Formula & Symmetry & Case & experiment & Method & Remark & E_f [eV per atom] \\
\hline
MgSeO₄ & I4̄ & - & MgSeO4 (phase not stated): formation enthalpy -968.04 kJ/mol (298 K) & r2SCAN & - & -1.49 \\
K₂CdGeSeS₃ & Cm & - & - & LDA & doubtful: it includes the strain energy of another functional's geometry & -0.88 \\
Ca₆HfSe₂S₆ & Fm3̄m & - & - & PBEsol & - & -2.03 \\
Ta5Se2 & I4/mmm & sheet, 1 layer & - & PET-OMat-S (machine-learned potential) & doubtful: it includes the strain energy of another functional's geometry & -0.37 \\
ZrRhAl₅ & P4/mmm & - & - & r2SCAN & - & -0.69 \\
NbIr₂Cu & I4/mmm & - & - & r2SCAN & - & -0.43 \\
CuGa₄ & P3₁21 & - & - & r2SCAN & - & 0.02 \\
NiAuSnBi & P3m1 & - & - & MACE-MPA-0 (machine-learned potential) & - & -0.14 \\